We ran r2SCAN on r2SCAN+rVV10 geometries on a surface N atom (bonded to 2 Si, and to Al of the adsorbate; level with the adsorbate-free surface's top heavy atom; one of 2 alike) beside reacted AlMe2Cl (split into CH3Al (on N), CH3 (on Si) and Cl (on Si)) on clean β-Si₃N₄(10-10) surface (coverage 0.76 per nm²) (remark: other products may be lower) and found that its Bader charge of N (ground state) is -2.29 e and its Bader charge of N (with the core hole, counting its charge) is -1.71 e.

When Zn on Ga's site next to a vacancy of N in wurtzite GaN (P63mc) (charge +2, atom: N with 3 Ga at 1.90 to 1.94 Å and 1 Zn at 1.94 Å, 1.9 Å from the defect) is calculated with r²SCAN, the Bader charge of N (ground state) is -1.58 e and the change in the Bader charge of N (from the perfect crystal) is 0.03 e.

When an N atom (in a molecule with no bond to the surface; bonded to 2 C and Si) of intact adsorbed SiH2(NEt2)2 on a-SiO₂ functionalized with OH at 4.1 groups/nm² (coverage 0.69 per nm²) is calculated with r2SCAN on r2SCAN+rVV10 geometries (remark: one small patch, and a learned potential made the glass; the surface is metastable, as it has a lower form), the Bader charge of N (ground state) is -1.58 e, the Bader charge of N (with the core hole, counting its charge) is -1.34 e and the adsorbate's gain of Bader electrons with the core hole (which overstates the charge transfer) is 0.08.